C15 NbCo2 (Fd-3m), neutral Nb antisite on the Co site (Nb(Co)), 24-atom supercell, Nb-rich conditions by PBE → formation energy E_f 0.4 eV
1T-TiSe2 (P-3m1), neutral Ti vacancy defect (Vac(Ti)), 27-atom supercell, Ti-rich conditions by PBE+D3(BJ) → formation energy E_f 5.6 eV
GaAlNP (P3m1) by PET-OMat-S (machine-learned potential) (remark: without LO-TO splitting) → highest Γ-point phonon frequency 643 1/cm
BaMg2Bi2 (P-3m1), Bi-site Sn (Sn(Bi)), dopant: Sn, 8.33% by r2SCAN → calculated max. energy gap near EF 0.949 eV, calculated occupied-unoccupied gap 0.000 eV